CsHg2(NO3)2 [P-1] was studied in r2SCAN, where its formation energy equals -0.61 eV/atom.
Ga$_4$NiLu [#63] was studied in r2SCAN, where its formation energy equals -0.52 eV/atom.
Within r2SCAN, Rh2IrZn [Cm] is found to have a formation energy of -0.17 eV/atom.
Rb [#139] was studied in r2SCAN, where its formation energy equals 0.00 eV/atom.
Within r2SCAN, SnPdCoTi [#119] is found to have a formation energy of -0.41 eV/atom.
Cr$_2$YbK$_2$CsO$_8$ [#8] was studied in r²SCAN+U, where its formation energy equals -2.33 eV/atom.
PuCr$_2$CuO$_8$ [#65] was studied in r²SCAN+U, where its formation energy equals -2.02 eV/atom.
Sc$_3$P$_2$Se [#139] was studied in r2SCAN, where its formation energy equals -1.79 eV/atom.
Na$_3$K$_3$GeI$_8$ [#166] was studied in r²SCAN+rVV10, where its formation energy equals -1.31 eV/atom.
UPo$_3$ [#11] was studied in r²SCAN+rVV10, where its formation energy equals -0.50 eV/atom.
Within r2SCAN, PtCsH$_2$F$_8$ [#2] is found to have a formation energy of -1.83 eV/atom.
ScAgSrSe$_3$ [#12] was studied in r2SCAN, where its formation energy equals -1.62 eV/atom.
Zn$_3$Cu$_2$La [#191] was studied in r2SCAN, where its formation energy equals -0.31 eV/atom.
Within r2SCAN, SnRhMnTi [#216] is found to have a formation energy of -0.45 eV/atom.
Within r²SCAN+rVV10, BaSbTe3 [P212121] is found to have a formation energy of -0.94 eV/atom.
Within r2SCAN, Al$_2$Eu$_3$P$_4$ [#15] is found to have a formation energy of -1.20 eV/atom.
Within r²SCAN+U, IrMnPbO$_6$ [#163] is found to have a formation energy of -1.31 eV/atom.
HfLa$_2$O$_5$ [#63] was studied in r2SCAN, where its formation energy equals -3.69 eV/atom.
Within r2SCAN, NpTlRb$_2$O$_6$ [#139] is found to have a formation energy of -2.05 eV/atom.
Within r2SCAN, cubic perovskite PdSrH$_3$ is found to have a formation energy of -0.58 eV/atom.
CrRbBr$_3$ [#2] was studied in r²SCAN+U+rVV10, where its formation energy equals -1.40 eV/atom.
Ca2MnSbO6 [P-1] was studied in r²SCAN+U, where its formation energy equals -2.54 eV/atom.
Within r2SCAN, La2AgAu3Si4 [P-4m2] is found to have a formation energy of -0.61 eV/atom.
Within r2SCAN, AlCu$_3$Sc$_4$ [#123] is found to have a formation energy of -0.31 eV/atom.